DFT results

Q: What does DFT (r2SCAN) give for Nb4VS8 in P63/mmc, no. 194?
A: The density of states N(E) averaged over approximately E_F ± 0.4 eV is 0.267 states/eV per atom, the spin polarization near the Fermi level is 22.81 % and the maximum site-projected spin moment is 1.637 μB.

Task: estimate the DFT-PBEsol result for W2GeSiO8 in P3m1 (on the lattice of Hf2GeSiO8) (remark: doubtful).
Answer: density of states N(E) averaged over approximately E_F ± 0.4 eV 0.324 states/eV per atom

Task: estimate the DFT-PBE result for Cs2LiTe3 in Cmcm, no. 63 (remark: doubtful).
Answer: density of states N(E) averaged over approximately E_F ± 0.4 eV 0.424 states/eV per atom

Q: What does DFT-PBEsol give for ThPd4Al8 in I4/mmm, no. 139?
A: The density of states N(E) averaged over approximately E_F ± 0.4 eV is 0.343 states/eV per atom, the G_Hill is 74.71 GPa, the Hill Young's modulus E_H is 189.3 GPa, the C11 is 258.8 GPa, the C12 is 82.05 GPa and the C13 is 72.09 GPa.